{"formula": "(10-10) surface of fluorinated wurtzite-type ZnO, 11.9 F atoms/nm²", "case": "reaction Zn* + 2 F* + 2 Hacac(g) → Zn vacancy + Zn(acac)2(g) + 2 HF(g) at a top Zn atom (originally bonded to 4 F and 1 O), 1.34 nm² cell", "xc": "r2SCAN+rVV10", "remark": "this method missed its lab check on which materials etch; the surface is metastable, as it has a lower form", "energy change of the overall reaction per etched atom [eV]": 1.66}
{"formula": "In2O3 in its bulk form", "sg": "Ia-3", "case": "etch reaction 1/2 In2O3(s) + 3 HCl(g) + 2 PMe3(g) → InCl3(PMe3)2(g) + 1.5 H2O(g)", "xc": "rev-vdW-DF2//r2SCAN+rVV10", "remark": "only r2SCAN+rVV10 has a lab check's verdict", "energy change of the overall reaction per etched atom [eV]": -2.67}
{"formula": "five-coordinate site of α-AlF3(01-12)", "case": "reaction Al* + 3 F* + H2(g) → Al vacancy + AlHF2(g) + HF(g) at a top Al atom (originally bonded to 5 F), 1.92 nm² cell", "xc": "ωB97M-V//r2SCAN+rVV10", "remark": "r2SCAN+rVV10 missed its lab check on which materials etch", "energy change of the overall reaction per etched atom [eV]": 6.97}
{"formula": "amorphous-state GaF3", "case": "reaction Ga* + 3 F* + 2 Sn(acac)2(g) → Ga vacancy + GaF(acac)2(g) + 2 SnF(acac)(g) at a top Ga atom (originally bonded to 5 F), 1.39 nm² cell", "xc": "rev-vdW-DF2//r2SCAN+rVV10", "remark": "r2SCAN+rVV10 missed its lab check on which materials etch; one site of one small amorphous model", "energy change of the overall reaction per etched atom [eV]": 1.09}
{"formula": "ZnCl2(100) (δ polymorph)", "case": "reaction Zn* + 2 Cl* + CO(g) → Zn vacancy + ZnCl2(CO)(g) at a top Zn atom (originally bonded to 4 Cl), 1.82 nm² cell", "xc": "RPBE//r2SCAN+rVV10", "remark": "not checked against measurements", "energy change of the overall reaction per etched atom [eV]": 1.16}
{"formula": "a-Al2O3 with 7.2 F/nm²", "case": "reaction Al* + 3 F* + 2 NH3(g) → Al vacancy + AlF3(NH3)2(g) at a top Al atom (originally bonded to 2 O and 2 F), 1.11 nm² cell", "xc": "ωB97M-V//r2SCAN+rVV10", "remark": "not checked against measurements; one patch of a glass that a learned potential made; the surface is metastable, as it has a lower form", "energy change of the overall reaction per etched atom [eV]": 0.44}
{"formula": "fluorinated anatase TiO2(101) surface bearing 10.3 F per nm²", "case": "reaction Ti* + 4 F* + Hacac(g) → Ti vacancy + TiF3(acac)(g) + HF(g) at a top Ti atom (originally bonded to 4 O and 2 F), 1.16 nm² cell", "xc": "rev-vdW-DF2//r2SCAN+rVV10", "remark": "r2SCAN+rVV10 missed its lab check on which materials etch", "energy change of the overall reaction per etched atom [eV]": 2.95}
{"formula": "HfF4(100)", "case": "reaction Hf* + 4 F* + CH4(g) → Hf vacancy + HfF3(CH3)(g) + HF(g) at a top Hf atom (originally bonded to 6 F), 1.52 nm² cell", "xc": "r2SCAN+rVV10", "remark": "this method missed its lab check on which materials etch", "energy change of the overall reaction per etched atom [eV]": 5.93}
{"formula": "ZrF4(100) in the β phase", "case": "reaction Zr* + 4 F* + 2 Zn(C2H5)2(g) → Zr vacancy + ZrF2(C2H5)2(g) + 2 ZnF(C2H5)(g) at a top Zr atom (originally bonded to 6 F), 1.54 nm² cell", "xc": "RPBE//r2SCAN+rVV10", "remark": "r2SCAN+rVV10 missed its lab check on which materials etch", "energy change of the overall reaction per etched atom [eV]": 3.18}
{"formula": "chlorine-terminated m-HfO2(-111) with a Cl surface density of 9.2 nm⁻²", "case": "reaction Hf* + 4 Cl* + H(Me2amd)(g) → Hf vacancy + HfCl3(Me2amd)(g) + HCl(g) (Me2amd = N,N'-dimethylacetamidinate) at a top Hf atom (originally bonded to 4 O and 3 Cl), 1.31 nm² cell", "xc": "HSE06-D3(BJ)//r2SCAN+rVV10", "remark": "r2SCAN+rVV10 missed its lab check on which materials etch; includes the strain of a crowded layer; may include a rearrangement of the surface", "energy change of the overall reaction per etched atom [eV]": 1.80}
{"formula": "ZrF4(-111) in the β phase", "case": "reaction Zr* + 4 F* + 2 Zn(C2H5)2(g) → Zr vacancy + ZrF2(C2H5)2(g) + 2 ZnF(C2H5)(g) at a top Zr atom (originally bonded to 6 F), 1.80 nm² cell", "xc": "r2SCAN+rVV10", "remark": "this method missed its lab check on which materials etch", "energy change of the overall reaction per etched atom [eV]": 5.08}
{"formula": "bulk NiCl2", "sg": "R-3m", "case": "etch reaction NiCl2(s) + 2 CO(g) → NiCl2(CO)2(g)", "xc": "HSE06-D3(BJ)//r2SCAN+rVV10", "remark": "only r2SCAN+rVV10 has a lab check's verdict", "energy change of the overall reaction per etched atom [eV]": 1.12}